r2SCAN on HSE06 geometries run on wurtzite AlN in P63mc, vanadium (V, which isn't a vacancy) on Al's site, charge -1, spin 3/2, about C1 symmetry, nucleus: Al with 4 N at 1.86 to 1.91 Å, 3.03 Å from the atom with the most spin (remark: the sign means little, as η is near 1) finished: aluminum-27 nuclear quadrupole coupling eQV_zz/h = -1.30 MHz